Calculated properties

When PtPd2Cs2Se4 (space group Fmmm) (-0.75% biaxial strain in the (010) plane) is calculated with r²SCAN, the longest distance from Cs to its first shell of neighbours is 4.332 Å and the strain normal to the (010) plane is 0.577 %.
We ran PET-OMAD-S (machine-learned potential) on Ba3CaBe2N4 (space group Amm2) and found that its highest zone-centre vibration of the computed cell is 1223 cm⁻¹.
When Al2GaBAs4 (space group R3m) is calculated with r²SCAN, the lowest optical phonon at the zone centre (negative if imaginary) is 59.07 cm⁻¹.
We ran r²SCAN on AlAuZr (space group P-6m2) and found that its lowest optical phonon at the zone centre (negative if imaginary) is 93.28 cm⁻¹.
When ZrTiCN (space group R3m) (on the lattice of HfZrCN) is calculated with PBEsol, the resistivity times mean free path, ρλ (in the basal plane) is 10.26 10⁻¹⁶ Ω m² and the resistivity times mean free path, ρλ (along c) is 10.07 10⁻¹⁶ Ω m².
We ran PET-MAD-S 1.6 (machine-learned potential) on AlGaSrS4 (space group P4/nbm) and found that its shear modulus (Hill average) is 23.06 GPa, its Young's modulus (Hill average) is 57.67 GPa, its elastic constant C11 is 61.71 GPa, its elastic constant C12 is 22.50 GPa, its elastic constant C13 is 18.62 GPa and its elastic constant C33 is 113.5 GPa.
We ran r²SCAN on MoTiC (space group P31m) and found that its resistivity at 300 K is 95.1 μΩ cm.
We ran PET-MAD-S 1.6 (machine-learned potential) on CdHg3S2Te2 (space group R3m) and found that its bulk modulus is 43 GPa.
We ran rSCAN on zinc-blende scandium(III) nitride and found that its calculated band gap is 2.80 eV. When ScN (Fm-3m) is measured, the band gap is 0.9 eV.
When CuAu-ordered copper aluminum selenide is calculated with PET-OMAD-S (machine-learned potential), the mean lattice thermal conductivity at 300 K is 7.150 W/(m K), the lattice thermal conductivity across the c axis at 300 K is 7.926 W/(m K), the lattice thermal conductivity along the c axis at 300 K is 5.598 W/(m K) and the mean lattice thermal conductivity at 300 K with a single isotope of each element is 7.260 W/(m K).
When Ag3AsO4 (space group P-43n) (+1% biaxial strain in the (001) plane) is calculated with PBEsol, the lowest optical phonon at the zone centre (negative if imaginary) is -40.73 cm⁻¹.
When ScCuBaSe3 (space group P21/m) is calculated with HSEsol, the calculated band gap is 1.14 eV.
When zinc-blende SiGe (+2.4% uniaxial strain along [001]) is calculated with HSE06, the calculated band gap is 0.94 eV. Experimentally, Si0.5Ge0.5 (alloy, amorphous) has an optical gap of 1.43 eV (film, hydrogenated a-Si,Ge:H, about 50 at.% Ge, magnetron sputtered, Tauc plot).
We ran PBEsol on SnAl2Se (space group I-42d) (+3% biaxial strain in the (110) plane) and found that its calculated smallest direct gap is 0.585 eV.
We ran OFR2 on NiRhAl2 (space group P3m1) and found that its volume is 13.4 Å³ per atom.
We ran rMS-RPBEl on vanadium(IV) telluride (space group P63mc) and found that its density of states within about 0.2 eV of the Fermi level is 0.658 states/eV per atom, its spin polarisation near the Fermi level is 70.07 % and its largest spin moment on one atom is 1.588 μB.